tetragonal LaZn11 (space group #141)
functional: r²SCAN
interband ε_2 at 0.5 eV: 71
interband ε_2 at 0.75 eV: 58
interband ε_2 at 1 eV: 41
interband ε_2 at 1.25 eV: 42
interband ε_2 at 1.5 eV: 53
interband ε_2 at 2 eV: 46